orthorhombic VMgO₃ in No. 63, gallium-on-magnesium substitution (Ga_{Mg}), on 1 of 6 sublattice sites / mBEEF (remark: doubtful: it includes the strain energy of another functional's geometry) / substitutional energy: 3.53 eV